DFT results

Ir₃Mg₂Sb [#164]
functional: DFT-PBEsol
c44: 50.42 GPa
νH: 0.355
polycrystalline longitudinal sound velocity: 4.387 km/s
polycrystalline shear wave velocity: 2.081 km/s
θD from the mean sound velocity: 280.9 K

Ge₃Si₂Sn [#9], substitutional lead impurity at the tin site, 1 in 6
functional: DFT (r2SCAN)
a-axis length: 7.021 Å
cell length b: 12.19 Å
c-axis lattice parameter: 7.000 Å
⟨dNN⟩ (dopant site, 4-fold coordination): 2.677 Å
ΔV/V (per-atom volumes): 0.453 %

MnNi6Zn [P-6m2], neutral H interstitial, 24-atom cell
functional: DFT (r2SCAN)
D(E) averaged from about 0.4 eV below to about 0.4 eV above EF: 0.703 states/eV per atom
spin polarization ratio near the Fermi energy: -47.94 %
total magnetization of the cell: 20.74 μB
highest spin magnetic moment among all atomic sites: 3.645 μB

GaInN₂Sc₄ [#187]
functional: DFT (r2SCAN)
computed bandgap energy: 0.0 eV

AsRhTi [#62], substitutional scandium impurity at the titanium site, 1 in 8
functional: DFT-PBEsol
substitution energy: -0.6 eV

La3Ag2Al7 [R-3m]
functional: DFT (r2SCAN)
ΔEf: -0.5 eV atom⁻¹

Ba₃CaNi [#166]
functional: DFT-PBEsol
a-axis length: 8.556 Å
c-axis lattice parameter: 10.44 Å

SnGe3O4 [P1]
functional: r²SCAN+rVV10
average distance d_avg from Sn to the 3 nearest atoms: 2.166 Å